MgO, As_Mg center, q = +1
functional: GGA-PBEsol
onsite force constant Φ_ii of the arsenic atom along any direction: 15.0 eV/Å²

diamond (C), As_i center, q = +2, 1 unpaired spin
functional: HSE
remark: from a small supercell, whose images affect the defect strongly
on-site IFC of As (softest axis): 44.9 eV/Å²
middle eigenvalue of the on-site force-constant matrix of As: 54.4 eV/Å²
on-site force constant of As along the stiffest direction: 56.9 eV/Å²

ZnInGaO4 (R3m, no. 160), As_In center, modeled as ordered, uncharged defect
functional: r²SCAN
on-site IFC of As (softest axis): 10.9 eV/Å²
middle eigenvalue of the on-site force-constant matrix of As: 14.5 eV/Å²
on-site force constant of As along the stiffest direction: 15.1 eV/Å²

3C-SiC, As_i center, defect charge +1, spin magnetic moment 2 μ_B
functional: HSE
remark: rough, as a distortion around the defect is nearly unstable
on-site IFC of As (softest axis): 20.8 eV/Å²
middle eigenvalue of the on-site force-constant matrix of As: 26.6 eV/Å²
on-site force constant of As along the stiffest direction: 28.4 eV/Å²

GaN, As_N center, q = +1, 1 unpaired spin
functional: HSE
remark: rough, as its electronic state depends on the k-points
on-site IFC of As (softest axis): 12.9 eV/Å²
middle eigenvalue of the on-site force-constant matrix of As: 17.6 eV/Å²
on-site force constant of As along the stiffest direction: 20.6 eV/Å²

wurtzite AlN (P63mc), As on N's site, charge +1, 1 unpaired electron
functional: r²SCAN
on-site IFC of As (softest axis): 13.5 eV/Å²
middle eigenvalue of the on-site force-constant matrix of As: 20.0 eV/Å²
on-site force constant of As along the stiffest direction: 20.0 eV/Å²

BN (F-43m, no. 216), As_B center, q = +1, 1 unpaired spin
functional: r²SCAN
on-site IFC of As (softest axis): 32.7 eV/Å²
middle eigenvalue of the on-site force-constant matrix of As: 47.3 eV/Å²
on-site force constant of As along the stiffest direction: 47.3 eV/Å²

AlSb, As_Al center, uncharged
functional: GGA-PBEsol
remark: from a small supercell, whose images affect the defect strongly
on-site IFC of As (softest axis): 6.9 eV/Å²
middle eigenvalue of the on-site force-constant matrix of As: 7.1 eV/Å²
on-site force constant of As along the stiffest direction: 7.3 eV/Å²

monoclinic HfO2 (P21/c), As on O's site, threefold O site, charge -1, As relaxed off the site
functional: GGA-PBEsol
on-site IFC of As (softest axis): 9.7 eV/Å²
middle eigenvalue of the on-site force-constant matrix of As: 11.7 eV/Å²
on-site force constant of As along the stiffest direction: 30.0 eV/Å²

alpha-Al2O3 (R-3c, no. 167), As_Al center, q = +2
functional: r²SCAN
on-site IFC of As (softest axis): 37.0 eV/Å²
middle eigenvalue of the on-site force-constant matrix of As: 40.2 eV/Å²
on-site force constant of As along the stiffest direction: 40.2 eV/Å²

ZnO, As_O center, q = -1
functional: GGA-PBEsol
on-site IFC of As (softest axis): 14.4 eV/Å²
middle eigenvalue of the on-site force-constant matrix of As: 14.4 eV/Å²
on-site force constant of As along the stiffest direction: 14.6 eV/Å²

zinc-blende InP (F-43m), As on P's site, neutral
functional: HSE
onsite force constant Φ_ii of the arsenic atom along any direction: 10.7 eV/Å²

GaP, As_Ga center, uncharged
functional: r²SCAN
onsite force constant Φ_ii of the arsenic atom along any direction: 8.7 eV/Å²

zinc-blende BP (F-43m), As on B's site, charge +2
functional: HSE
remark: from a small supercell, whose images affect the defect strongly
onsite force constant Φ_ii of the arsenic atom along any direction: 23.2 eV/Å²

β-Ga2O3 (C2/m), As on O's site, threefold (two tetrahedral Ga neighbors) O site, charge -1, As relaxed off the site
functional: r²SCAN
on-site IFC of As (softest axis): 12.1 eV/Å²
middle eigenvalue of the on-site force-constant matrix of As: 19.6 eV/Å²
on-site force constant of As along the stiffest direction: 26.7 eV/Å²

zinc-blende BAs
functional: HSE
onsite force constant Φ_ii of the arsenic atom along any direction: 21.1 eV/Å²

beta-Si3N4, As_N center, charge-neutral, N site (Wyckoff 6h), off-center As in the optimized geometry
functional: GGA-PBEsol
remark: its small supercell probably lowers the symmetry
on-site IFC of As (softest axis): 9.6 eV/Å²
middle eigenvalue of the on-site force-constant matrix of As: 20.2 eV/Å²
on-site force constant of As along the stiffest direction: 30.9 eV/Å²

bixbyite In2O3 (Ia-3), As on In's site, S6-symmetric In site, charge +2
functional: r²SCAN
on-site IFC of As (softest axis): 23.1 eV/Å²
middle eigenvalue of the on-site force-constant matrix of As: 28.0 eV/Å²
on-site force constant of As along the stiffest direction: 28.0 eV/Å²

AlAs
functional: GGA-PBEsol
onsite force constant Φ_ii of the arsenic atom along any direction: 10.4 eV/Å²